crystal; symmetry; case; method; DOS near E_F (about ±0.4 eV) [states/eV per atom]
TaNiCuZn; F-43m; point defect Al_Zn, 1 in 8; r²SCAN+rVV10; 0.366